DFT results

Calculations on HfSnO (space group P3m1) with r2SCAN+rVV10 yield an energy of formation of -1.65 eV per atom.